crystal; space group; method; density [g/cm3]; energy above the convex hull of competing phases [meV per atom]; cohesion energy [eV/atom]
NaBa2Mg2Sb2As; P6_3/mmc, No. 194; r²SCAN; 4.33; 84; 3.05
GeSiS4; I-4; r²SCAN; 2.72; 9; 3.97